Calculated properties

| Crystal | Symmetry | Theory | Result |
|---|---|---|---|
| TlCdSnCl$_{5}$ | C2/c, No. 15 | r2SCAN+rVV10 | avg. Bader vol. (Tl) 33.0 Å3; avg. Bader vol. (Cd) 20.2 Å3; avg. Bader vol. (Sn) 22.6 Å3; avg. Bader vol. (Cl) 33.8 Å3 |
| RbZn$_{2}$(HPO$_{4}$)(PO$_{4}$) | P$\bar{1}$, No. 2 | DFT-r2SCAN | avg. Bader vol. (Rb) 26.9 Å3; avg. Bader vol. (Zn) 11.1 Å3; avg. Bader vol. (H) 1.4 Å3; avg. Bader vol. (P) 2.8 Å3; avg. Bader vol. (O) 17.3 Å3 |
| Ni(SeO$_{3}$)$_{2}$ | P2$_{1}$/c, No. 14 | r2SCAN+U | avg. Bader vol. (Ni) 6.6 Å3; avg. Bader vol. (Se) 14.4 Å3; avg. Bader vol. (O) 13.6 Å3 |
| CaYCr$_{2}$O$_{8}$ | F222, No. 22 | r2SCAN+U | avg. Bader vol. (Ca) 11.2 Å3; avg. Bader vol. (Y) 12.2 Å3; avg. Bader vol. (Cr) 7.3 Å3; avg. Bader vol. (O) 15.2 Å3 |